Task: estimate the r²SCAN result for Ti2GeSi3 (space group Pmmn).
Answer: Ti root mean square displacement (1D RMSD) at 0 K 0.039 Å, Ge root mean square displacement (1D RMSD) at 0 K 0.038 Å and Si root mean square displacement (1D RMSD) at 0 K 0.048 Å

Q: What does r²SCAN give for hexagonal elpasolite Cs2NaAlF6?
A: The Cs root mean square displacement (1D RMSD) at 0 K is 0.044 Å, the Na root mean square displacement (1D RMSD) at 0 K is 0.064 Å, the Al root mean square displacement (1D RMSD) at 0 K is 0.047 Å and the F root mean square displacement (1D RMSD) at 0 K is 0.066 Å.

Task: estimate the r²SCAN result for Gd2GeO5 (space group P21/c).
Answer: Gd root mean square displacement (1D RMSD) at 0 K 0.031 Å, Ge root mean square displacement (1D RMSD) at 0 K 0.034 Å and O root mean square displacement (1D RMSD) at 0 K 0.058 Å

Q: What does r2SCAN+rVV10 give for C3H6LiO7P (space group P-1)?
A: The Li root mean square displacement (1D RMSD) at 0 K is 0.085 Å, the H root mean square displacement (1D RMSD) at 0 K is 0.138 Å, the C root mean square displacement (1D RMSD) at 0 K is 0.066 Å, the P root mean square displacement (1D RMSD) at 0 K is 0.048 Å and the O root mean square displacement (1D RMSD) at 0 K is 0.071 Å.